Calculated properties

Compound & Case & Functional & Remark & ⁷¹Ga NMR quadrupolar coupling parameter C_Q [MHz] \\
\hline
low-density amorphous InGaZnO$_4$ (5.24 g/cm³) & Ga atom (bonded to 4 O at 1.81 to 1.89 Å), defect-free, quenched sample 5 & r²SCAN with semicore states & such values missed their lab check; a learned potential made the glass & 12.9 \\
amorphous Ga$_2$O$_3$ (a-Ga$_2$O$_3$) & Ga atom (bonded to 4 O; 3.67 Å from the defect) at an O vacancy holding one H (charge -1; as H on metal; the missing O was bonded to 4 Ga; nearest metals Ga at 1.2 Å, Ga at 1.5 Å, Ga at 3.2 Å, Ga at 3.4 Å and Ga at 3.4 Å) & HSE06 on r²SCAN geometries & such values missed their lab check; a learned potential made the glass; metals trap two of the electrons, and in HSE06 such forms are almost never as stable as charge +1 & 15.7 \\